Simulation summary

When Sn4 Zn1 (I4/mmm, no. 139) is calculated with r²SCAN, the electronic density of states at the Fermi level N(EF) is 0.44 per eV per atom.
When Al1 Ca2 Pd2 (Immm, no. 71) is calculated with r²SCAN, the electronic density of states at the Fermi level N(EF) is 0.41 per eV per atom.
We ran r²SCAN on Ca2 Cu3 Ni1 Sn4 (P-4m2, no. 115) and found that its electronic density of states at the Fermi level N(EF) is 0.44 per eV per atom.
When Pd15Sn4Sb (P4/mmm) is calculated with r²SCAN, the electronic density of states at the Fermi level N(EF) is 0.17 per eV per atom.
When Co2 Ga1 Ta1 (P6_3/mmc, no. 194) is calculated with r²SCAN, the electronic density of states at the Fermi level N(EF) is 0.28 per eV per atom.
We ran r²SCAN on Si1 Te2 Zr6 (P-62m, no. 189) and found that its electronic density of states at the Fermi level N(EF) is 0.75 per eV per atom.
We ran r²SCAN on Au2 Sc1 Si2 Y1 (P3m1, no. 156) and found that its electronic density of states at the Fermi level N(EF) is 0.22 per eV per atom.
When Al1 Ca2 In1 (Amm2, no. 38) is calculated with r²SCAN, the electronic density of states at the Fermi level N(EF) is 0.41 per eV per atom.